Calculated properties

Task: estimate the r2SCAN result for diffusion of the interstitial Cu along the Σ5 (210)[001] symmetric tilt grain boundary in rock-salt TiN (remark: not checked against measurements).
Answer: energy of the defect at the boundary minus that of the same defect in bulk TiN -6.92 eV